Computed values

When PrPt2(111) [Fd-3m] deposited on SnNb2O6(100) [C2/c] is calculated with r2SCAN+rVV10 (remark: this method failed a lab check: work of separation), the work of separation (WoS) is 2.84 J m⁻².
When ZnSb(010) [Pbca] covered by Au(100) [Fm-3m], coincidence cell 2 is calculated with r2SCAN+rVV10 with HSE06 band edges (remark: this method failed a lab check: a barrier's change between two metals on one substrate), the Schottky barrier Φ_n is 0.649 eV.
We ran r2SCAN+rVV10 with HSE06 band edges on I41/amd HfSiO4(101) on F-43m InSb(110) and found that its hole barrier from HfSiO4 into InSb is -3.37 eV and its electron barrier from InSb into HfSiO4 is 3.84 eV.
When V2B3(010) [Cmcm] deposited on Sr3Ti2O7(001) [I4/mmm] is calculated with r2SCAN+rVV10, the shortest nearest-neighbour distance across the interface is 1.94 Å and the interface dipole potential is 2.64 eV.
When Zn2TeSe (R3m) is calculated with HSE06, the smallest vertical energy difference, up to 5 eV, between the electron band and the next band near the conduction band edge in HSE06 is 1.74 eV.
We ran r2SCAN+rVV10 on Si(111) [Fd-3m] deposited on Bi2Te2Se(0001) [R-3m] and found that its work of separation (WoS) is 0.768 J m⁻², its shortest nearest-neighbour distance across the interface is 2.74 Å and its interface dipole potential is 0.239 eV.
We ran r2SCAN+rVV10 on Fm-3m Cu(100) on I-4 ZnGa2S4(100) (remark: this method failed a lab check: work of separation) and found that its work of separation (WoS) is 1.32 J m⁻².
When Zr2Ni(211) [I4/mcm] deposited on KBr(100) [Fm-3m] is calculated with r2SCAN+rVV10, the shortest nearest-neighbour distance across the interface is 2.94 Å and the interface dipole potential is 2.11 eV.
When SiC2N4(110) [Pn-3m] deposited on AlP(110) [F-43m] is calculated with r2SCAN+rVV10, the work of separation (WoS) is 0.772 J m⁻², the shortest nearest-neighbour distance across the interface is 1.94 Å and the interface dipole potential is -0.474 eV.
When Ca5Si3 on Si(001) is calculated with r²SCAN, the specific interfacial energy is 0.267 J m⁻².
When Cmce BaB2Se6(001) on F-43m GaAs(110) is calculated with r2SCAN+rVV10, the work of separation (WoS) is 0.345 J m⁻², the shortest nearest-neighbour distance across the interface is 2.35 Å and the interface dipole potential is 0.863 eV.
When Ge0.5Si0.5/Si0.5Ge0.375Sn0.125 grown on Ge0.5Si0.5(001) is calculated with HSE06 + SOC, the hole barrier from Ge0.5Si0.5 into Si0.5Ge0.375Sn0.125 is -0.258 eV, the theoretical energy gap of Ge0.5Si0.5 is 0.968 eV and the theoretical energy gap of Si0.5Ge0.375Sn0.125 is 0.690 eV.
We ran r2SCAN+rVV10 on P63/mmc Ru(10-10) on C2/c LaNbO4(110) and found that its shortest nearest-neighbour distance across the interface is 2.09 Å and its interface dipole potential is 2.20 eV.
When a ZnS(110) [F-43m]/SrTiO3(110) [Pm-3m] junction is calculated with r2SCAN+rVV10 with HSE06 band edges, the hole barrier from ZnS into SrTiO3 is 1.97 eV and the electron barrier from SrTiO3 into ZnS is 2.04 eV.
We ran HSE06 + SOC on Si0.1875Ge0.8125/Ge on Ge(110) and found that its electron barrier from Si0.1875Ge0.8125 into Ge is 0.0402 eV, its hole barrier from Si0.1875Ge0.8125 into Ge is -0.128 eV, its theoretical energy gap of Si0.1875Ge0.8125 is 0.804 eV and its theoretical energy gap of Ge is 0.716 eV.
When BaO(100) [Fm-3m] deposited on SrO(100) [Fm-3m] is calculated with r2SCAN+rVV10, the work of separation (WoS) is 0.532 J m⁻², the shortest nearest-neighbour distance across the interface is 2.74 Å and the interface dipole potential is -0.120 eV.
We ran r2SCAN+rVV10 on In(110) [I4/mmm] deposited on SrS(100) [Fm-3m] (remark: this method failed a lab check: work of separation) and found that its work of separation (WoS) is 0.438 J m⁻².
When Cmce Ga(001) on Amm2 BaTiO3(010) is calculated with r2SCAN+rVV10 (remark: this method failed a lab check: work of separation), the work of separation (WoS) is 0.796 J m⁻².
We ran r2SCAN+rVV10 on Ta(111) [Im-3m] deposited on HfO2(111) [Fm-3m] and found that its shortest nearest-neighbour distance across the interface is 1.98 Å and its interface dipole potential is -0.190 eV.
When Fm-3m MgS(100) on Pa-3 FeS2(100) is calculated with r2SCAN+rVV10, the work of separation (WoS) is 1.22 J m⁻², the shortest nearest-neighbour distance across the interface is 2.45 Å and the interface dipole potential is -0.961 eV.
We ran r2SCAN+rVV10 on Ta(110) [Im-3m] deposited on AlGaAs2(100) [P-4m2] [zincblende (110)] and found that its shortest nearest-neighbour distance across the interface is 2.48 Å and its interface dipole potential is 0.674 eV.
When a Si2N2O(110) [Cmc21]/ZrO2(110) [Fm-3m] junction is calculated with r2SCAN+rVV10 with HSE06 band edges, the hole barrier from Si2N2O into ZrO2 is 0.464 eV and the electron barrier from ZrO2 into Si2N2O is 2.12 eV.
When AgCl(100) [Fm-3m] deposited on Si(100) [Fd-3m] is calculated with r2SCAN+rVV10, the shortest nearest-neighbour distance across the interface is 2.48 Å and the interface dipole potential is 0.253 eV.
When BaMg2As2(10-11) [P-3m1] deposited on Ag3AsSe3(11-20) [R3c], coincidence cell 2 is calculated with r2SCAN+rVV10, the work of separation (WoS) is 0.799 J m⁻², the shortest nearest-neighbour distance across the interface is 2.51 Å and the interface dipole potential is -1.32 eV.
We ran r2SCAN+rVV10 on Fm-3m Ag(111) on I41/amd YPO4(110) (remark: this method failed a lab check: work of separation) and found that its work of separation (WoS) is 0.584 J m⁻².
We ran r2SCAN+rVV10 with HSE06 band edges on an InSe(0001) [R3m]/BaCO3(100) [Pnma] junction and found that its hole barrier from InSe into BaCO3 is 1.10 eV and its electron barrier from BaCO3 into InSe is -4.05 eV.
We ran r2SCAN+rVV10 on LaCuOS(102) [P4/nmm] deposited on SrTiO3(100) [Pm-3m] and found that its work of separation (WoS) is 1.48 J m⁻², its shortest nearest-neighbour distance across the interface is 1.94 Å and its interface dipole potential is -0.688 eV.
When Pm-3m FeRh(110) on F-43m NbFeSb(110) is calculated with r2SCAN+rVV10, the shortest nearest-neighbour distance across the interface is 2.59 Å and the interface dipole potential is 1.09 eV.
We ran r2SCAN+rVV10 on Ge4As2Te7(0001) [R-3m] deposited on MoSe2(0001) [P63/mmc] and found that its work of separation (WoS) is 0.281 J m⁻², its shortest nearest-neighbour distance across the interface is 3.62 Å and its interface dipole potential is -0.0548 eV.
We ran r2SCAN+rVV10 on Pt(111) [Fm-3m] deposited on RbAgO(110) [I4/mmm] and found that its shortest nearest-neighbour distance across the interface is 2.28 Å and its interface dipole potential is 3.51 eV.
We ran r2SCAN+rVV10 on 2L-ScCl3 (remark: this method failed a lab check: normal stiffness) and found that its normal stiffness K_n is 41.6 GPa/nm.
We ran r2SCAN+rVV10 on RuSe2(100) [Pa-3] deposited on BaZrO3(100) [Pm-3m] and found that its work of separation (WoS) is 0.714 J m⁻², its shortest nearest-neighbour distance across the interface is 2.92 Å and its interface dipole potential is -0.246 eV.